Formula	System	Method	Remark	net per-cycle Mo growth at 100 °C [atoms/nm²]	net per-cycle Mo growth at 200 °C [atoms/nm²]	net per-cycle Mo growth at 300 °C [atoms/nm²]
AB-type thermal ALD process for Mo on Mo(321) (A = Mo((CH3)3CN)2(N(CH3)2)2, B = O3)	doses: 10 Pa for 2 s then 100 Pa for 10 s, with 5 s purges	a mean-field microkinetic model on rev-vdW-DF2 (worse than guessing on published processes)	this model missed its lab check; every site acts as a step edge in the model; the model has no sink for the precursor's carbon, so any that stays limits growth; saturation is unsure, as dense layers rebuild the surface; no growth of Mo, with solid MoO2 favoured; that may be false, as this functional puts deposition too far uphill	0.00	0.00	0.00